When solute Ti atoms in TaN in P-62m (chemical potentials bounded by the elemental phases or spontaneous vacancy formation, competing compounds not considered) is calculated with PBEsol on r2SCAN geometries (remark: the same calculation in r2SCAN missed its lab check; may not be converged with the cell's size; this route is in doubt), the Ta-rich equilibrium activation enthalpy of diffusion via V_Ta, with its most stable site as the zero of energy is 7.06 eV and the equilibrium Ea for Ta-vacancy-assisted diffusion from the ground-state site, N-rich is 4.37 eV.